Formula  Space group  Case  Theory  Remark  Result
sapphire (alumina)  -  Ca at the Al position paired with the H interstitial (Ca_Al–H_i), lowest formation energy configuration for each q  HSE06  not checked against measurements  change in formation energy at a hydrostatic volume change of -1.5% (charge 0) 361 meV; change in formation energy at a hydrostatic volume change of +1.5% (charge 0) -355 meV; change in formation energy at -2% biaxial strain in the (001) plane (charge 0) 815 meV; change in formation energy at +2% biaxial strain in the (001) plane (charge 0) -812 meV; change in formation energy at -1% strain under uniaxial stress along [100] in the most favourable orientation (charge 0) 118 meV; change in formation energy at +1% strain under uniaxial stress along [100] in the most favourable orientation (charge 0) -157 meV
4H-SiC  P63mc  B on C's site next to Ga on Si's site, in its lowest form at each charge  HSE06  not checked against measurements  change in formation energy at a hydrostatic volume change of -1.5% (charge -1, Fermi level at the valence band top) 199 meV; change in formation energy at a hydrostatic volume change of +1.5% (charge -1, Fermi level at the valence band top) -197 meV; change in formation energy at -2% biaxial strain in the (001) plane (charge -1, Fermi level at the valence band top) 320 meV; change in formation energy at +2% biaxial strain in the (001) plane (charge -1, Fermi level at the valence band top) -522 meV; change in formation energy at -1% strain under uniaxial stress along [100] in the most favourable orientation (charge -1, Fermi level at the valence band top) -16 meV; change in formation energy at +1% strain under uniaxial stress along [100] in the most favourable orientation (charge -1, Fermi level at the valence band top) -163 meV